Calculated properties

Within HISS, the (100) surface of MgTaRh2 (space group I4/mmm) (6.3 Å film) (remark: doubtful: it includes the strain energy of another functional's geometry) is found to have a surface energy σ of 2.3 J/m².
The (001) face of LiBiF4 (space group No. 88) (5.6 Å thick layer) was studied in DFT-LDA (remark: doubtful: it includes the strain energy of another functional's geometry), where its surface energy σ equals 1.0 J/m².
The (001) surface of LiFeSn2O6 (space group C2/c) (5.5 Å film) was studied in r²SCAN (remark: not the ground state), where its surface energy σ equals 1.2 J/m².
Within GGA-PBEsol, the (100) face of Y3IrO (space group No. 63) (5.5 Å thick layer) is found to have a surface energy σ of 1.3 J/m².